Simulation summary

## amorphous indium gallium zinc oxide with an atomic ratio of In:Ga:Zn = 3:1:2, In atom (bonded to 6 O; to 5 O without the defect; 2.98 Å from the defect) at an O vacancy (charge +2; the missing O was bonded to 2 In and 1 Zn; nearest metals Zn at 2.2 Å, In at 2.3 Å, In at 2.4 Å, Zn at 2.7 Å and In at 3.0 Å)
DFT-r2SCAN results
remark: not checked against measurements; a learned potential made the glass; includes a lasting rearrangement of the glass; without the cell's charged background, about 0.2 eV higher per unit of positive charge; with the core hole its sign may differ
initial-state In 1s core-level binding energy shift relative to the In average in the defect-free film: 0.32 eV
In 1s BE shift (initial state only, same atom, defective minus pristine): -0.07 eV

## reaction Hf(CH3)2Cp2* → Hf(CH3)Cp2* + CH3* on Hf/N-terminated HfN(100)
rev-vdW-DF2 results
remark: this method missed its lab check
E_TS − E(gas-phase reactant): -0.33 eV

## zinc-blende GaAs in F-43m, #216, Sn_Ga-V_As complex, total magnetic moment 1 μB for q = +1 and 0 μB for q = 0, metastable configuration at q = +1
DFT-HSE06 results
remark: one charge is never the lowest (negative U); such barriers missed their lab check, and real ones can be far lower
nonradiative electron capture barrier in the Marcus approximation, charge state +1 before capture: 0.13 eV
nonradiative hole capture barrier in the Marcus approximation, charge state 0 before capture: 0.00 eV

## fluorinated bixbyite In2O3(111), with 3.4 F per nm², ligand transfer F* + SiHCl(CH3)2 → H* + SiFCl(CH3)2, which hands H to a top In atom (originally bonded to 3 O and 3 F), 1.78 nm² cell
ωB97M-V//r2SCAN+rVV10 results
remark: not checked against measurements; the reagent may bind far more strongly at the surface's O
ΔE_ads before reaction (negative if bound): -0.53 eV

## one O atom on suspended 1H-MoS2 monolayer with a closest-spaced top–bottom pair of S vacancies
r2SCAN+rVV10 results
remark: r2SCAN+rVV10 missed the one such barrier measured; bonds of the sheet break open
energy at the permeation saddle point (free-atom limit taken as zero): -5.89 eV
energy relative to ½ O2 at the transition state for passing through: -3.09 eV
transition-state energy for passing through, relative to an adatom on the pristine sheet: -2.51 eV

## Cu Σ5 (001) twist GB (fcc) with Bi, Γ = 1/0.64 atoms/nm²
DFT-PBEsol results
remark: only its sign in r2SCAN was checked against measurements
Rice-Wang embrittlement energy per solute atom, signed negative for embrittlers and positive for cohesion enhancers, solute at its lowest-energy site on either fracture surface: -1.69 eV

## surface-hydroxylated (0001) α-Al2O3 (areal density of bridging OH = 15.3 nm⁻²), O atom (in CH3AlClO3; bonded to 2 O) of the adsorbed product of the step O-AlMeCl* + O3 → O-AlCl(CH2-OOOH)* (earlier: AlMe2Cl monomer binds at O-H and loses Me as CH4), coverage = 0.73/nm2
r2SCAN on r2SCAN+rVV10 geometries results
remark: the product may have lower forms; less sure, as electrons probably drifted into a level that the hole pulls down
Bader charge of O with the core hole (hole charge included): 0.05 e
number of electrons gained by the adsorbate on core-hole formation from Bader analysis, which overestimates the charge transfer: 0.13

## antiparallel (AP) bilayer with MgBr2 above SnSe2 in the sliding transition from initial AbC AcB to final AbC BaC stacking, registry given bottom first, anions in caps, strained to a shared lattice constant a
DFT (LDA) results
remark: not checked against measurements
cell parameter a: 3.765 angstrom
shift in the vacuum electrostatic potential step, Δ(V_above − V_below): -16.2 mV
switchable out-of-plane polarization P_2D (half the absolute change in dipole per area): 0.072 pC/m
energy barrier for layer sliding, leaving AbC AcB stacking: 13.54 meV per unit cell
areal sliding energy barrier out of AbC AcB stacking: 1.103 meV Å⁻²
energy barrier for layer sliding, leaving AbC BaC stacking: 10.95 meV per unit cell

## Sb_S point defect in suspended monolayer 1T-ZrS2
r2SCAN+rVV10 + SOC results
remark: such values missed their lab check
(2+/+) thermodynamic transition level above the valence band edge: 0.56 eV
(2+/+) thermodynamic transition level below the conduction band edge: 0.94 eV
vacuum-aligned ε(+2/+1): -6.20 eV
(+/0) thermodynamic transition level above the valence band edge: 0.83 eV
donor ionization energy (+/0): 0.66 eV
vacuum-aligned ε(+1/0): -5.93 eV

## 4H-SiC, Rh_Si, 4H polytype, charge -2, spin 3/2, on the hexagonal site of Si, about C3v symmetry, nucleus: C with 4 Si at 1.86 to 1.91 Å, 4.77 Å from the atom with the most spin, mean of 9 alike
DFT-HSE06 results
smallest-magnitude principal value of the ¹³C hyperfine tensor: 5.14 MHz
middle principal component of the carbon-13 HFC tensor (ordered by magnitude): 5.16 MHz
principal ¹³C hyperfine coupling constant of largest magnitude: 7.30 MHz
core contribution to A_iso(¹³C): -0.55 MHz

## bare NiSi(010), in the setting Pnma, whose b is the shortest axis, C atom (bonded to 2 H, N and C; C-N 1.47 Å, C-C 1.52 Å; one of 2 alike) of intact adsorbed SiH2(NEt2)2, coverage 0.44 per nm²
r2SCAN ΔSCF on r2SCAN+rVV10 geometries results
remark: its lab check passed, but had no case like this; the thin slab distorts; the surface is metastable, as it has a lower form; a charge-transfer final state, so the main line may lie higher
C 1s binding energy (referenced to the Fermi level, calibrated to one measured line): 286.18 eV

## (101) surface of α-cristobalite SiO2 with a single-silanol density of 4.9 nm⁻², etch step (*CH2)2(*O)SiF + HF(g) + H2O(g) → (*CH2)2SiF2 + *OH + H2O(g) (HF breaking the Si-O back bond, with H2O as the proton's relay; CH2 in place of two of the site's O neighbours), supercell cross-section 1.63 nm²
r2SCAN+rVV10 results
remark: the saddle covers only a later part of the step
difference in outward supercell dipole between the transition state and the starting surface (TS minus surface): 0.07 e Å

## wurtzite GaN, Fe_Ga-O_N complex, charge 0, spin 2, about Cs symmetry, nucleus: O with 3 Ga at 1.96 to 1.98 Å and 1 Fe at 2.20 Å, part of the defect, 2.2 Å from the atom with the most spin
PBEsol on HSE06 geometries results
Fermi contact hyperfine coupling a_iso of ¹⁷O: -8.75 MHz
axial component of the ¹⁷O hyperfine tensor, (A∥ − A_iso)/2: -1.74 MHz
nuclear quadrupole coupling constant of ¹⁷O: 2.52 MHz
Voronoi atomic spin population ρ: 0.059 electrons

## Pd2Si in P-62m, #189, dissolved Ru, Δμ_i ≤ 0 and vacancy E_f ≥ 0 as the only bounds on the rich limits, no limits from other compounds
PBEsol on r2SCAN geometries results
remark: the same calculation in r2SCAN missed its lab check
Q (V_Pd mechanism, equilibrium, Pd-rich, from the most stable site): 3.12 eV
equilibrium activation energy Q for diffusion via Pd vacancies in the Si-rich limit, measured from its lowest-energy site: 1.97 eV

## wurtzite ZnO in P63mc, Na on Zn's site next to S on O's site, charge 0, spin 1/2, about C3v symmetry
PBEsol on HSE06 geometries results
remark: this charge is never the stable one; not a gapped ground state in this method
total sodium spin population: 0.01 electrons
total oxygen spin population: 0.55 electrons
total sulfur spin population: 0.30 electrons
total zinc spin population: 0.14 electrons

## gas-phase reaction Li(C5Me5) → Li + C5Me5
a collision-limit estimate on r2SCAN-D4//PBE0-D3(BJ) results
remark: not checked against measurements
upper bound on log10(k∞/s⁻¹) at 200 °C: -13.8
upper bound on log10(k∞/s⁻¹) at 300 °C: -8.4
upper bound on log10(k∞/s⁻¹) at 400 °C: -4.7